Simulation summary

Task: estimate the HSE06 result for an O atom (bonded to 3 Zr at 2.04 to 2.23 Å; 2.0 Å from the defect's centre; 1.0 Å into the amorphous ZrO2 from the interface) at an O vacancy (charge +2; 1.8 Å into the amorphous ZrO2 from the interface) in a stack of bilayer of a-ZrO2 on top of a-Al2O3 (remark: one small model of the interface; includes a wider rearrangement of the stack).
Answer: net charge on O from ground-state IAO population analysis -0.80 e

Q: What does HSE06 give for an O atom (bonded to 1 H at 1.00 Å, 1 Zn at 1.97 Å, 1 Ga at 2.02 Å and 1 In at 2.35 Å; bonded to the added H; 1.6 Å into the amorphous In3GaZn2O8 from the interface) at an O vacancy with added H (charge +3; 0.9 Å into the amorphous In3GaZn2O8 from the interface) in a stack of bilayer of a-Al2O3 on top of a-In3GaZn2O8 (remark: one small model of the interface; includes a wider rearrangement of the stack; atoms move off their sites; the passivant doesn't stay bonded at the defect)?
A: The net charge on O from ground-state IAO population analysis is -0.85 e.

Task: estimate the HSE06 result for an O atom (bonded to 1 H at 0.98 Å and 2 Si at 1.73 to 1.86 Å; bonded to the added H; 0.8 Å into the amorphous SiO2 from the Si/SiO2 interface at the channel's lower face) at interstitial H (charge +1; 1.5 Å into the amorphous SiO2 from the Si/SiO2 interface at the channel's lower face) in a stack of Si(110)/SiO2/HfO2 stack (remark: one small model of the interface).
Answer: net charge on O from ground-state IAO population analysis -0.73 e

Q: What does HSE06 give for an O atom (bonded to 2 Si at 1.63 to 1.64 Å with an angle of 130°; 0.2 Å from the defect's centre; 3.2 Å into the amorphous Si4O5N2 from the interface) at an N vacancy (charge 0; spin moment 1 μB; 3.0 Å into the amorphous Si4O5N2 from the interface) in a stack of (001)Si/Si4O5N2 structure (remark: one small model of the interface; atoms move off their sites)?
A: The net charge on O from ground-state IAO population analysis is -0.92 e.